Simulation summary

[RPBE] single oxygen atom on the (100) face of tantalum (remark: the same calculation in r2SCAN+rVV10 missed its lab check on barriers): ΔE_hop, easy direction = 0.273 eV
[r2SCAN+rVV10] α-cristobalite SiO2(101) with 4.9 single silanols per nm², O atom (in C7H9MgO3; bonded to C and O; one of 2 alike) of the adsorbed product of the step O-Mg(EtCp)* + O3 → O-Mg(EtCpO3)* (earlier: Mg(EtCp)2 binds at O-H and loses EtCp as EtCpH), coverage 0.61 per nm² (remark: the product may have lower forms): d(O–C) = 1.44 Å, O–O bond length = 1.45 Å, height above the topmost non-hydrogen atom of the adsorbate-free surface = 3.3 Å
[BEEF-vdW on rev-vdW-DF2 geometries] Ir(111) (clean surface), ordered monolayer of the sulfonic acid C12H26O3S (R-SO3H → RSO3* + ½ H2, R = dodecyl) (remark: this kind of calculation missed its lab check): most favourable monolayer density in terms of energy per molecule (of 3.93, 4.49 and 5.24) = 3.93 molecules/nm²
[CCSD(T)//ωB97X-D3(BJ)] gas-phase ion-pair formation e⁻ + SnMe3(O2CH) → SnMe3⁺ + O2CH⁻ + e⁻ (remark: not checked against measurements): thermodynamic threshold energy at 0 K = 7.23 eV
[rev-vdW-DF2//r2SCAN+rVV10] bare GaP(110), etch step CF3I(g) → CF2 (on 1 Ga) + F (on 1 Ga) + I (on 1 P) (CF3I breaking its C-I bond), 1.25 nm² cell (remark: not checked against measurements): barrier height measured from the adsorbed state = 1.19 eV, transition-state energy relative to the separated reactants = 0.61 eV, Ea,rev = 1.01 eV, overall barrier height, max(Ej − Ei) for state j after state i = 1.19 eV
[harmonic transition-state theory on optB88-vdW//rev-vdW-DF2] the reaction acac* → CH3C(CH)O* + CH3CO* on Co/Si-terminated CoSi2(110), acac: acetylacetonate (remark: the same calculation in rev-vdW-DF2 missed its lab check on barriers): lg(k_fwd/s⁻¹) at 200 °C = 7.6, lg(k_fwd/s⁻¹) at 300 °C = 8.6, lg(k_fwd/s⁻¹) at 400 °C = 9.4, log10 of the reverse rate coefficient in s⁻¹ per surface site at 300 °C, for unit coverages of the reacting species = 6.8
[RPBE on rescaled r2SCAN geometries] Ta2N (P-3m1) (remark: not checked against measurements): area-normalised bulk conductance in the ballistic limit ([2-1-10] direction, 300 K) = 0.679 ×10¹⁵ S/m²
[hybrid DFT (HSE06)] Al3YN4 (Cm), point defect Sr_Y, ordered phase of the alloy (remark: not checked against measurements): FWHM at room temperature of the luminescence from electron capture by a centre of charge 0 = 0.61 eV
[PBEsol (partly with r2SCAN force constants) + T-matrix and Boltzmann transport] beta-Ga2O3, point defect Pb_Ga, octahedral Ga site, +1 charge state, free-carrier scattering neglected, defect concentration 1×10²⁰ cm⁻³ (remark: the same calculation in r2SCAN missed its lab check on dopants that give free carriers): average defect scattering rate of 1.5 THz phonons from mass contrast alone = 3.4 ns⁻¹, average defect scattering rate of 2 THz phonons from mass contrast alone = 24 ns⁻¹, average defect scattering rate of 3 THz phonons from mass contrast alone = 89 ns⁻¹, average defect scattering rate of 4 THz phonons from mass contrast alone = 47 ns⁻¹, average defect scattering rate of 6 THz phonons from mass contrast alone = 24 ns⁻¹
[collision theory for hard spheres 5 Å across] the gas-phase oxidative addition Rh(CH2CHCH2)(CO) + SiHCl3 → RhH(CH2CHCH2)(SiCl3)(CO) (remark: not checked against measurements; no saddle was found, and the real rate may be far lower; may be far slower at low pressure): log10 of an upper bound on the high-pressure-limit rate coefficient in cm³ molecule⁻¹ s⁻¹ at 100 °C = -9.6, log10 of an upper bound on the high-pressure-limit rate coefficient in cm³ molecule⁻¹ s⁻¹ at 200 °C = -9.5, log10 of an upper bound on the high-pressure-limit rate coefficient in cm³ molecule⁻¹ s⁻¹ at 300 °C = -9.5, log10 of an upper bound on the high-pressure-limit rate coefficient in cm³ molecule⁻¹ s⁻¹ at 400 °C = -9.5
[DFT (PBEsol)] Sb at the Σ3 (111)[1-10] symmetric tilt grain boundary of bcc Mo, A = 0.69 nm² per solute (remark: only its sign in r2SCAN was checked against measurements): effect of solute on work of separation, per solute atom, Rice-Wang (positive = cohesion-enhancing, negative = embrittling), without solute rearrangement to other surface sites = -1.89 eV
[DFT (r2SCAN)] amorphous InGaZnO_x (In/Ga/Zn molar ratio 1/4/1), Zn atom (bonded to 4 O; 2.30 Å from the defect) at an O vacancy (charge +2; the missing O was bonded to 1 In, 1 Ga and 1 Zn; nearest metals Ga at 2.0 Å, Zn at 2.3 Å, In at 2.8 Å, Ga at 3.1 Å and Zn at 3.1 Å) (remark: not checked against measurements; a learned potential made the glass; includes a lasting rearrangement of the glass; without the cell's charged background, about 0.2 eV higher per unit of positive charge; with the core hole its sign may differ): Zn 1s XPS binding energy shift (initial-state approximation) referenced to the mean of all Zn sites in the defect-free film = 0.34 eV, initial-state ΔBE(Zn 1s) vs. the same atom without the defect = -0.16 eV
[r2SCAN ΔSCF on r2SCAN+rVV10 geometries] bare monoclinic ZrO2(-111), O atom (bonded to H and O, and to Zr of the surface; donating an H bond to O) of intact adsorbed H2O2, coverage 0.75 per nm² (remark: not checked against measurements; at best metastable, as a reacted form is lower): O 1s CLS, initial-state component, relative to O bonded to H and O in H2O2(g) = 0.32 eV
[hybrid DFT (HSE06)] argutite (GeO2), point defect Mo_Ge, spin magnetic moments of 1 and 2 μB in charge states +1 and 0, respectively (remark: such values missed their lab check): full width at half maximum of the emission band at 0 K for hole capture at charge 0 = 0.62 eV
[transition-state theory on ωB97M-V//r2SCAN+rVV10] non-crystalline ZrF4, ligand transfer F* + SiHCl(CH3)2 → Cl* + SiHF(CH3)2, which hands Cl to a top Zr atom (originally bonded to 6 F), surface unit cell of 1.39 nm² (remark: r2SCAN+rVV10 missed its lab check on barriers; one site of one small amorphous model): log10(rate/s⁻¹) per free site, from the gas at 1 Torr and 150 °C = -1.1, log10(rate/s⁻¹) per free site, from the gas at 1 Torr and 250 °C = -0.8, log10(rate/s⁻¹) per free site, from the gas at 1 Torr and 350 °C = -0.6, lg(k/s⁻¹) at 150 °C, reactant already adsorbed = 2.9, lg(k/s⁻¹) at 250 °C, reactant already adsorbed = 4.7, lg(k/s⁻¹) at 350 °C, reactant already adsorbed = 5.9
[binary-encounter-Bethe (BEB) theory on G0W0 levels//ωB97X-D3(BJ)] gaseous Al(iBu)2, name: diisobutylaluminium (remark: not checked against measurements): σ_ion (total, electron impact, 8 eV) = 0.232 Å², σ_ion (total, electron impact, 10 eV) = 0.804 Å², σ_ion (total, electron impact, 12 eV) = 1.67 Å², σ_ion (total, electron impact, 15 eV) = 4.82 Å², σ_ion (total, electron impact, 20 eV) = 11.3 Å², σ_ion (total, electron impact, 30 eV) = 20.3 Å²
[rev-vdW-DF2] N2O* on dmbd-precovered Ru(0001) (1.3 dmbd/nm²), 1.59 nm² cell, dmbd: 2,3-dimethylbutadiene: smallest bond length between N of the adsorbate and Ru of the surface = 1.99 Å, smallest bond length between O of the adsorbate and Ru of the surface = 2.10 Å, d_N–N of the adsorbed species = 1.38 Å, N-O bond length of the adsorbed species = 1.38 Å
[DFT (r2SCAN)] AlTiN2 (I41/amd), Br at a vacancy trap on the Al sublattice, Br next to 6 N, 3 Ti and 1 Al, with one Ti shifted from its own site onto an Al site (remark: not checked against measurements; the small cell strains the interstitial, raising its energy; the lone vacancy reconstructs, with one Ti atom moved from its own site to a site of Al): interstitial Br–vacancy binding energy without zero-point correction (positive = attractive) = 2.13 eV, E_bind(Br_i–vacancy) incl. ZPE (attraction positive) = 2.13 eV
[HSE06 on r2SCAN geometries] amorphous In-Zn oxide (In:Zn = 5:1), O atom (bonded to 3 In and 1 Zn at 2.07 to 2.20 Å), defect-free, quenched sample 3 (remark: such values missed their lab check; a learned potential made the glass): ¹⁷O QCC (C_Q) = 2.69 MHz
[HSE06 on r2SCAN geometries] amorphous InGaZnO_x (In/Ga/Zn molar ratio 1/3/2), O atom (bonded to 2 Ga and 1 Zn; 2.76 Å from the defect) at interstitial H (charge -1; as H on metal; nearest metals In at 1.9 Å, Ga at 1.9 Å, Zn at 2.0 Å, Ga at 3.1 Å and Ga at 3.3 Å) (remark: such values missed their lab check; a learned potential made the glass; usually not the lowest form at this charge): ¹⁷O QCC (C_Q) = 5.18 MHz
[RPBE//rev-vdW-DF2] reaction Ta(N(CH3)2)5(NH3)* → Ta(HN(CH3)2)(N(CH3)2)4(NH2)* on N-terminated ε-TaN(10-11) (remark: further bonds break past the saddle): forward activation barrier from the adsorbed reactant = 1.74 eV
[r2SCAN + one-dimensional multiphonon theory with HSE06 coupling] 4H-SiC, N_C–V_C pair, on a hexagonal C lattice site and a quasi-cubic C lattice site, respectively, total spin moment 1 μB in the +2 charge state and 0 μB in the +1 charge state (remark: a lower electronic state was found; the pair isn't bound at some charges; the carrier changes its orbital on the way; such values missed their lab check badly, and real capture can be far faster): direct nonradiative multiphonon hole capture cross section at room temperature, initial charge state +1 = 2.4e-18 cm²
[a mean-field microkinetic model on r2SCAN+rVV10//rev-vdW-DF2 (worse than guessing on published processes)] thermal ALD of CuAl on Al/Cu-terminated η2-CuAl(001) (axes b < c < a) from Cu(hfac)(cod), then AlI3, then H2, doses: 10 Pa for 2 s then 100 Pa for 10 s then 100 Pa for 10 s, with 5 s purges, cod: 1,5-cyclooctadiene, hfac: hexafluoroacetylacetonate (remark: this model missed its lab check; the precursor already loosens a ligand as it lands; the model has no sink for the precursor's carbon, so any that stays limits growth; saturation is unsure, as dense layers rebuild the surface; no growth of CuAl, with solid Al2O3 favoured; that may be false, as this functional puts deposition too far uphill): net per-cycle Al growth at 100 °C = 0.00 atoms/nm², net per-cycle Cu growth at 100 °C = 0.00 atoms/nm², net per-cycle Al growth at 200 °C = 0.00 atoms/nm², net per-cycle Cu growth at 200 °C = 0.00 atoms/nm², net per-cycle Al growth at 300 °C = 0.00 atoms/nm², net per-cycle Cu growth at 300 °C = 0.0092 atoms/nm²
[optB88-vdW//rev-vdW-DF2] CH3CHNCH3 adsorbed on Al-terminated NiAl(100) (remark: the same calculation in rev-vdW-DF2 missed its lab check): ΔE_ads (negative for stable adsorption) = -2.55 eV, ΔE_form with CH4, NH3 and H2 gases as the energy reference = 0.86 eV